First-principles data

Task: estimate the PBEsol on r²SCAN+rVV10 geometries result for a free-standing Hf0.5Zr0.5O2 slab (parent phase: tetragonal P42/nmc, orientation: (101), cation layers: 6) (indexed on a 3.6 × 3.6 × 5.2 Å cell, Hf and Zr in alternate planes, bare, doped with 2 N for O and 1 O vacancy per 45 Å² cell, dopants in the second cation layer) (remark: the same calculation in r2SCAN+rVV10 missed its lab check; the doped film is only metastable; the doped film is only metastable with the dopants in the middle).
Answer: E_seg relative to the film center (negative favors segregation) -0.555 eV per N

Task: estimate the PBEsol on r²SCAN+rVV10 geometries result for a free-standing (-111) film of 6 cation layers cut from monoclinic (P21/c) ZrO2 (bare, doped with 2 N for O and 1 O vacancy per 44 Å² cell, dopants in the outermost cation layer) (remark: the same calculation in r2SCAN+rVV10 missed its lab check).
Answer: E_seg relative to the film center (negative favors segregation) -0.490 eV per N